Simulation summary

* SnTiBa₂O₆ (No. 38), neutral interstitial Sn (Snᵢ), relative to the pure elements, supercell of 30 atoms: r2SCAN energy of formation 10.06 eV
* Cd₃Mg₃Se₄Te₂ (No. 1), neutral Te vacancy defect (Vac_Te) (next to 2 Cd and 2 Mg), relative to the pure elements, supercell of 24 atoms: vdW-DF2 (remark: doubtful: it includes the strain energy of another functional's geometry) energy of formation 1.85 eV
* Sn₃Si₄C₃ (No. 1), neutral C vacancy defect (Vac_C) (site 3 of 3), relative to the pure elements, supercell of 30 atoms: AM05 (remark: doubtful: it includes the strain energy of another functional's geometry) energy of formation 0.53 eV
* Cu₂Zr₂GeSiSb₂ (No. 115), neutral Cu antisite on the Si site (Cu_Si), relative to the pure elements, supercell of 32 atoms: PET-OMat-S (machine-learned potential) energy of formation 0.90 eV
* Cs2Sn2O3 (R-3m), neutral Sn vacancy, 28-atom cell, from the pure elements: rMS-RPBEl (remark: doubtful: it includes the strain energy of another functional's geometry) energy of formation 3.53 eV
* TiTa2NbC4 (P4/mmm), neutral Ta-on-Nb antisite, 32-atom cell, from the pure elements: MACE-MPA-0 (machine-learned potential) energy of formation -0.25 eV
* TaNb2MoCo8 (Cm), neutral Co vacancy (site 3 of 4), 36-atom cell, from the pure elements: r2SCAN energy of formation 2.06 eV
* NaKCsP (No. 164), neutral K vacancy defect (Vac_K), relative to the pure elements, supercell of 32 atoms: r2SCAN energy of formation 1.23 eV